Computed values

crystal & space group & case & theory & result \\
\hline
LiDy2TaO6 & P21/c & - & r²SCAN+rVV10 & B$_{0}$ 124 GPa \\
CaCd$_{2}$Sb$_{2}$ & P$\bar{3}$m1 & temperature: 600, bands: hse06, carriers: holes, doping: 19 & AMSET without the carriers' screening of phonons (r²SCAN's bands fitted to HSE06's, with spin-orbit coupling) & thermoelectric power from AMSET for 10¹⁹ holes/cm³ at 600 K 305 uV/K; p-type PF_max (AMSET, 600 K) 18.8 μW/(cm K²); p-type PF_max (AMSET, best axis, 600 K) 22.0 μW/(cm K²); ratio of the maximum p-type power factor along the best axis to the worst-axis power factor at the same carrier concentration (AMSET, 600 K) 1.3; figure of merit zT at 600 K and optimal hole doping, using an assumed value of κ$_{l}$ 0.65 \\